Computed values

HSE03 gives the (10-10) surface of Ca3CuIn3Si2 in P-62m (18.7 Å film) a density of electronic states g(E) within roughly 0.2 eV on either side of the Fermi level of 0.271 states/eV per atom.
hybrid DFT (HSE06) gives a neutral In vacancy in AgCu4In in F-43m (24-atom cell) a density of electronic states g(E) within roughly 0.4 eV on either side of the Fermi level of 0.261 states/eV per atom.
DFT (r2SCAN) gives iron-site copper in Fe4CaSr3O12 in P4/mmm, No. 123 (1/8 substitution) (remark: doubtful) a density of electronic states g(E) within roughly 0.4 eV on either side of the Fermi level of 0.131 states/eV per atom, a spin polarization P close to the Fermi level of 23.86 %, a net spin magnetic moment per cell of 24.92 μB and a maximum spin magnetic moment on a single atom of 3.155 μB.
hybrid DFT (HSE06) gives the (100) facet of Sc4SiSe3 in I4/mmm, No. 139 (13.5 Å thin film) (remark: doubtful: it includes the strain energy of another functional's geometry) a surface energy σ of 0.62 J/m².
DFT-PBEsol gives Cu2AuPd2 in Cmcm, No. 63 a formation energy of -0.12 eV/atom.
hybrid DFT (HSE06) predicts that CoBaTe2O8 in C2/m, No. 12 has a calculated energy gap of 2.61 eV.
rVV10 predicts that an isolated sheet of VSe5 in Cmcm, No. 63 (1 monolayer) has an E_vac − EF of 4.73 eV.
DFT (r2SCAN) gives the (101) facet of SnGaPt4 in P4/mmm, No. 123 (6.8 Å thin film) an E_vac − EF of 4.69 eV.
DFT (LDA) predicts that an isolated sheet of SnFBr in P21/m, No. 11 (3 ML) has a conduction band minimum below the vacuum level of 2.63 eV.
hybrid DFT (HSE06) gives oxygen-site phosphorus in AgRbO2 in Cmcm, No. 63 (1/16 substitution) a unit-cell edge length a of 4.858 Å, a unit cell dimension b of 12.49 Å, a unit cell dimension c of 5.997 Å, an average distance from the dopant site to its 2 nearest neighbors of 2.260 Å and a relative change in volume per atom of 5.077 %.
r2SCAN+SOC predicts that the (101) facet of Au3Ca2Sr in P4/mmm, No. 123 (6.9 Å thin film) has an E_vac − EF of 3.15 eV.
Experimentally, AgTlS2 (phase not stated) has a band gap of 1.1 eV. hybrid DFT (HSE06) predicts that AgTlS2 in I-42d has a calculated energy gap of 0.56 eV.
hybrid DFT (HSE06) predicts that the (100) facet of LiNa2PSe4 in I-4, No. 82 (14.2 Å thin film) has a conduction band minimum below the vacuum level of 3.67 eV.
hybrid DFT (HSE06) gives the (110) facet of Bi4Y5Te in I4/m, No. 87 (13.9 Å thin film) a density of electronic states g(E) within roughly 0.2 eV on either side of the Fermi level of 0.220 states/eV per atom.
DFT-PBEsol predicts that the (010) facet of Sn3ScMg2 in Cmmm, No. 65 (7.1 Å thin film) (remark: doubtful) has an E_vac − EF of 3.98 eV.
MS1 predicts that an isolated sheet of As2Se3 in P-3m1, No. 164 (3 ML) (remark: doubtful: the k-points may have missed a band edge, or a crossing of bands) has an ionization energy of 5.27 eV.
DFT-PBEsol predicts that a neutral Ga vacancy (3-fold site) in Sr6Ga5N in R-3c (24-atom cell, from the pure elements) has a ΔEf of 1.49 eV.
DFT-PBEsol predicts that CsHgBrI2 in P21/m has a formation energy of -1.05 eV/atom.
r2SCAN+SOC gives the (11-20) facet of GaRhLa in P63/mmc, No. 194 (6.5 Å thin film) (remark: doubtful: it includes the strain energy of another functional's geometry) a surface energy σ of 1.30 J/m².
optB86b-vdW predicts that PtZrSSe3 in Pm, No. 6 has a calculated smallest valence-to-conduction band gap at the same k-point of 0.496 eV.
DFT-PBEsol predicts that the (001) facet of NbTiSc2Ge2 in P-4m2, No. 115 (14.6 Å thin film) has a surface energy σ of 1.06 J/m².
DFT (r2SCAN) gives Al3GaIn3N7 in R3m, No. 160 a unit-cell edge length a of 3.284 Å and a unit cell dimension c of 57.12 Å.
DFT (r2SCAN) gives the (11-20) facet of B4P2AsSb in R3m, No. 160 (5.1 Å thin film) an E_vac − EF of 5.47 eV.
DFT-PBEsol predicts that the (11-20) facet of NiAs-type IrSb (12.0 Å thin film) has a surface energy σ of 1.22 J/m².
r2SCAN+SOC predicts that indium-site lead in SnInMg6 in P4/mmm, No. 123 (1/8 substitution) (remark: doubtful: it includes the strain energy of another functional's geometry) has a ΔE_sub of 0.15 eV.
SCAN predicts that a neutral missing gallium atom in AlGaNP in P3m1, No. 156 (relative to the pure elements, supercell of 36 atoms) (remark: doubtful: it includes the strain energy of another functional's geometry) has a ΔEf of 3.62 eV.
DFT (r2SCAN) gives magnesium-site tin (site 1 of 2) in Pt12WMg3 in P4/mmm, No. 123 (1/6 substitution) a unit-cell edge length a of 3.949 Å, a unit cell dimension c of 15.73 Å, an average distance from the dopant site to its 12 nearest neighbors of 2.808 Å and a relative change in volume per atom of 0.898 %.
DD-r2SCANH gives a neutral Rb vacancy in RbKCa2Sb2 in P4mm (24-atom cell) a calculated largest spacing between adjacent energy levels near the Fermi level of 1.866 eV, a calculated energy gap between occupied and unoccupied states of 0.453 eV, a net spin magnetic moment per cell of 1 μB and a maximum spin magnetic moment on a single atom of 0.383 μB.
PBE0 gives molybdenum-site chromium in MoN2 in P-6m2, No. 187 (1/12 substitution) a calculated largest spacing between adjacent energy levels near the Fermi level of 1.547 eV and a calculated energy gap between occupied and unoccupied states of 1.547 eV.
r2SCAN+D3(BJ) gives CaMgSbI in R-3m a formation energy of -1.34 eV/atom.
r2SCAN+SOC predicts that SnAu2Mg4 in R-3m, No. 166 has a density of electronic states g(E) within roughly 0.4 eV on either side of the Fermi level of 0.308 states/eV per atom.
As measured, Hf (P63/mmc) has a work function of 3.65 eV (polycrystal, preferred literature value). DFT-PBEsol predicts that the (0001) surface of hcp Hf in P63/mmc (12.5 Å film) has an E_vac − EF of 4.48 eV.